Calculations on BaPb2F5I (No. 129) with DFT-PBEsol yield a cell parameter a of 5.991 Å, a c-axis length of 9.890 Å, a ρ_calc of 7.239 g/cc, a mean nearest-neighbour (NN) spacing of 2.528 Å and a shortest interatomic distance d_min of 2.290 Å.